Computed values

r2SCAN meta-GGA run on trigonal ReMn2O6 [P-31m, no. 162] finished: mass density = 7.31 g/cc, cohesive energy Ec = 5.33 eV/atom, density of states at the Fermi level = 0.33 per eV per atom
diffusion Monte Carlo on cohesion (with LDA's fixed nodes) run on monoclinic AlAsS3 [C2/m, no. 12] finished: atomisation energy per atom calculated with diffusion QMC = 3.68 eV/atom
r2SCAN meta-GGA run on monoclinic Zn2Mg3O5 [C2/m, no. 12] finished: magnetic moment per atom = 0.00 μ_B/atom
r2SCAN meta-GGA run on BaNiC2 [P4/mmm] finished: volume per atom = 21.2 Å³/atom